[PBEsol] SrCd2As2 (P-3m1, #164), substitutional In on the Cd site, substituted fraction x = 1/12 (remark: doubtful): substitution energy = 0.50 eV
[MACE-MPA-0 (machine-learned potential)] Na5InS4 (P21/m), Sn substituting for In, 1 in 4: substitution energy = 0.72 eV
[PET-OMat-S (machine-learned potential)] MgZr2N3 (Pnma), Co substituting for Mg, 1 in 8: substitution energy = 2.54 eV
[PET-OMat-S (machine-learned potential)] SrIrZnO5 (C2/c, #15), substitutional Cu on the Zn site, substituted fraction x = 1/4: substitution energy = 1.53 eV
[r2SCAN+D3(BJ)+SOC] Y3ZrAs4 (Cmmm, #65), substitutional Zn on the As site (next to 4 Y and 2 Zr), substituted fraction x = 1/16 (remark: doubtful: it includes the strain energy of another functional's geometry): substitution energy = 3.27 eV
[HSE06] RhIn2S4 (Imma), Cl substituting for S (next to 3 In and 1 Rh), 1 in 16: substitution energy = -0.14 eV
[HSE06] Ba2LaTaO6 (R-3), Hf substituting for Ba, 1 in 8 (remark: doubtful: it includes the strain energy of another functional's geometry): substitution energy = 3.54 eV
[r2SCAN] Ge3N4 (I4_1/amd, #141), substitutional Ru on the Ge site (6-fold site), substituted fraction x = 1/12: substitution energy = 1.42 eV
[r2SCAN] Ti3Pt (Pm-3n, #223), substitutional Au on the Ti site, substituted fraction x = 1/24: substitution energy = -0.21 eV
[TM] Ag3PSe4 (Pmn21), Al substituting for P, 1 in 4 (remark: doubtful: it includes the strain energy of another functional's geometry): substitution energy = -0.97 eV
[PBEsol] SrRh2As2 (P21/c), La substituting for Sr, 1 in 8: substitution energy = -0.41 eV
[PBEsol] L12 TiAl3 (Pm-3m), Pt substituting for Al, 1 in 24: substitution energy = -2.39 eV
[PET-OMat-S (machine-learned potential)] HfSi2 (C2/c), Sc substituting for Hf, 1 in 10: substitution energy = -0.08 eV
[r2SCAN] ordered In3Se1.5S2.5 (R3m, #160), substitutional Cd on the In site (next to 4 S), substituted fraction x = 1/12: substitution energy = -0.84 eV
[BEEF-vdW] Y5PtSe4 (Fmmm, #69), substitutional S on the Se site (site 1 of 2), substituted fraction x = 1/12 (remark: doubtful: it includes the strain energy of another functional's geometry): substitution energy = -0.48 eV
[LDA] AlCl3, substitutional Sn on the Al site in a sheet, substituted fraction x = 1/8 (remark: doubtful: it includes the strain energy of another functional's geometry): substitution energy = 3.62 eV
[HSE06] CaCuO2 (P4/mmm), Sc substituting for Cu, 1 in 8 (remark: doubtful: it includes the strain energy of another functional's geometry): substitution energy = -5.50 eV
[PBEsol+D3] trirutile-type MgBi2O6, substitutional Ga on the Mg site, substituted fraction x = 1/4 (remark: doubtful: it includes the strain energy of another functional's geometry): substitution energy = 0.73 eV
[HSE06] Ni5InP (P4/mmm, #123), substitutional As on the P site, substituted fraction x = 1/4: substitution energy = 1.01 eV
[WC] double perovskite Sr2AlNbO6, substitutional Cd on the Nb site, substituted fraction x = 1/4 (remark: doubtful: it includes the strain energy of another functional's geometry): substitution energy = 12.04 eV
[r2SCAN] LaPt2Ag3 (P6/mmm, #191), substitutional Sr on the La site, substituted fraction x = 1/6: substitution energy = 0.78 eV
[HSE06] Zr4AuC2As (P-6m2), Ta substituting for Zr (site 2 of 2), 1 in 16: substitution energy = 0.63 eV
[HSE06] BaScAu (P4/nmm, #129), substitutional Hf on the Sc site, substituted fraction x = 1/8 (remark: doubtful: it includes the strain energy of another functional's geometry): substitution energy = 0.63 eV
[r2SCAN+SOC] tetragonal Nb4N3, substitutional F on the N site (site 1 of 2), substituted fraction x = 1/15 (remark: doubtful: it includes the strain energy of another functional's geometry): substitution energy = 0.61 eV
[PET-OMat-S (machine-learned potential)] VPdNi4 (F-43m, #216), substitutional Co on the Pd site, substituted fraction x = 1/4: substitution energy = 0.85 eV
[SCAN+rVV10] tetragonal BaO2 (I4/mmm, #139), substitutional Be on the O site, substituted fraction x = 1/32 (remark: doubtful: it includes the strain energy of another functional's geometry): substitution energy = 3.12 eV
[rVV10] YInSe3 (P3m1), Sb substituting for Se (next to 1 In), 1 in 27: substitution energy = 2.57 eV
[HSE06] In2GaTe2Se (C2, #5), substitutional I on the Se site, substituted fraction x = 1/5: substitution energy = 0.19 eV
[PBEsol] Cd4Zn2Se3Te3 (P3m1, #156), substitutional Bi on the Cd site (site 3 of 4), substituted fraction x = 1/12: substitution energy = 1.93 eV
[LDA] NiAs-type AlAs, substitutional Zr on the Al site, substituted fraction x = 1/18 (remark: doubtful: it includes the strain energy of another functional's geometry): substitution energy = -1.27 eV
[TM] Pt5Al3 (Pbam), Au substituting for Pt (next to 5 Al and 7 Pt), 1 in 20 (remark: doubtful: it includes the strain energy of another functional's geometry): substitution energy = 1.08 eV
[r2SCAN] CoTe (P4/nmm, #129), substitutional Au on the Co site, substituted fraction x = 1/16 (remark: doubtful: it includes the strain energy of another functional's geometry): substitution energy = 0.53 eV